{"compound": "MgHgCd₂S₄", "space_group": "I4̄2m", "method": "r2SCAN+rVV10", "phonon free energy at 50 K [meV/atom]": 34, "phonon free energy at 100 K [meV/atom]": 28, "phonon free energy at 200 K [meV/atom]": 6, "phonon free energy at 298 K [meV/atom]": -25, "phonon free energy at 600 K [meV/atom]": -165, "phonon free energy at 1000 K [meV/atom]": -409}
{"compound": "Ag₂CdGeTe₂Se₂", "space_group": "Fmm2", "method": "r2SCAN+rVV10", "phonon free energy at 50 K [meV/atom]": 19, "phonon free energy at 100 K [meV/atom]": 11, "phonon free energy at 200 K [meV/atom]": -19, "phonon free energy at 298 K [meV/atom]": -61, "phonon free energy at 600 K [meV/atom]": -234, "phonon free energy at 1000 K [meV/atom]": -523}